Simulation summary

Q: What does PET-MAD-S 1.6 (machine-learned potential) give for AuCu2Zn (I4/mmm)?
A: The formation enthalpy is -0.1 eV per atom.

Q: What does PET-OMAD-S (machine-learned potential) give for Sr2CaAg6 (P6/mmm)?
A: The formation enthalpy is -0.2 eV per atom.

Task: estimate the r2SCAN+SOC result for ThCd2 (P6/mmm).
Answer: formation enthalpy -0.2 eV per atom

Q: What does DFT (LDA) give for Ti3MoCo2Ge3 (Amm2) (remark: doubtful: it includes the strain energy of another functional's geometry)?
A: The formation enthalpy is -0.6 eV per atom.

Task: estimate the DFT-r2SCAN result for Ca2SnTe3 (Immm).
Answer: formation enthalpy -1.3 eV per atom

Q: What does PET-OMAD-S (machine-learned potential) give for Ag3Cu (P-6m2)?
A: The formation enthalpy is 0.1 eV per atom.

Q: What does optB86b-vdW give for Cu4SnSiS6 (Cm) (remark: doubtful: it includes the strain energy of another functional's geometry)?
A: The formation enthalpy is -0.5 eV per atom.

Task: estimate the DFT-PBEsol result for Li2SiO3 (Cmc21).
Answer: formation enthalpy -2.6 eV per atom
As measured, it has a formation enthalpy of -1649.5 kJ/mol, or -2.8493 eV/atom (orthorhombic, 298.15 K).

Q: What does SCAN give for LiScAuAl (F-43m) (remark: doubtful: it includes the strain energy of another functional's geometry)?
A: The formation enthalpy is -0.9 eV per atom.

Task: estimate the MACE-MPA-0 (machine-learned potential) result for RuCoNi (Pmm2).
Answer: formation enthalpy 0.1 eV per atom

Task: estimate the PET-OMAD-S (machine-learned potential) result for BaScAuTe3 (P21/m).
Answer: formation enthalpy -1.1 eV per atom

Q: What does vdW-DF-cx give for NbMoSe3Te (Pmn21) (remark: doubtful: it includes the strain energy of another functional's geometry)?
A: The formation enthalpy is -0.6 eV per atom.

Q: What does BEEF-vdW give for Ti4NiBi2 (I4/mcm) (remark: doubtful: it includes the strain energy of another functional's geometry)?
A: The formation enthalpy is -0.2 eV per atom.

Q: What does PET-OMAD-S (machine-learned potential) give for LiTlHgTe2 (C2/m)?
A: The formation enthalpy is -0.4 eV per atom.

Task: estimate the DFT-r2SCAN result for Bi6Sb4SeS (C2/m).
Answer: formation enthalpy 0.0 eV per atom

Q: What does r2SCAN+rVV10 give for Ta2Co3Sn (P63/mmc)?
A: The formation enthalpy is 0.0 eV per atom.

Q: What does DFT-PBEsol give for Sc8Te7Se5 (P1)?
A: The formation enthalpy is -1.4 eV per atom.

Q: What does optB88-vdW give for Rb2WClI2Br3 (Fmm2) (remark: doubtful: it includes the strain energy of another functional's geometry)?
A: The formation enthalpy is -1.3 eV per atom.

Task: estimate the DFT-PBEsol result for TiNb3Al6Pt6 (Pmm2).
Answer: formation enthalpy -0.6 eV per atom

Q: What does DFT-r2SCAN give for W2C (P-31m)?
A: The formation enthalpy is 0.0 eV per atom.
When W2C (phase not stated) is measured, the formation enthalpy is -26 kJ/mol (298 K).

Q: What does r2SCAN-L give for CsNaPbF6 (P312) (remark: doubtful: it includes the strain energy of another functional's geometry)?
A: The formation enthalpy is -2.5 eV per atom.

Q: What does r2SCAN+D3(BJ) give for In4AlN5 (Cm)?
A: The formation enthalpy is -0.4 eV per atom.

Q: What does DFT-HSE06 give for CdHg2STe2 (Cmc21)?
A: The formation enthalpy is -0.4 eV per atom.

Q: What does optB88-vdW give for TiFeAs (P-62m) (remark: doubtful: it includes the strain energy of another functional's geometry)?
A: The formation enthalpy is -0.6 eV per atom.

Task: estimate the r2SCAN+SOC result for HfRu2Si2 (I4/mmm).
Answer: formation enthalpy -0.8 eV per atom

Q: What does DFT-r2SCAN give for BaSr2FeO5 (Immm)?
A: The formation enthalpy is -2.5 eV per atom.

Q: What does SevenNet-l3i5 (machine-learned potential) give for CsRbMn2Br6 (P-6m2) (remark: not the ground state)?
A: The formation enthalpy is -1.3 eV per atom.

Q: What does optB88-vdW give for Sr2Ca6Ir (Fm-3m) (remark: doubtful: it includes the strain energy of another functional's geometry)?
A: The formation enthalpy is -0.2 eV per atom.

Q: What does MS-B86bl give for In5S7 (C2/m) (remark: doubtful: it includes the strain energy of another functional's geometry)?
A: The formation enthalpy is -0.4 eV per atom.

Task: estimate the DFT-r2SCAN result for Ga7FeN (I4mm) (remark: doubtful: it includes the strain energy of another functional's geometry).
Answer: formation enthalpy 0.3 eV per atom

Task: estimate the AM05 result for Ba4CaZn (P4/mmm).
Answer: formation enthalpy 0.1 eV per atom

Q: What does DFT-HSE06 give for Sn2GeTe2Se2 (C2/m)?
A: The formation enthalpy is -0.2 eV per atom.